Simulation summary

Crystal; Space group; Case; Functional; Ionization energy [eV]
(100)-oriented tetragonal yttrium oxyfluoride surface; -; 7.6 Å thick film; DFT-PBEsol; 5.38
(100)-oriented Al₂GaSb₂As surface; Imm2; 8.6 Å thick film; HSE06@PBE; 5.27
(010)-oriented SnGeSi surface; Cm; 6.2-Å-thick slab passivated with hydrogen; rVV10; 4.84
2H-WTe2; P63/mmc; sheet, 2 layers; HSE06@PBE; 4.65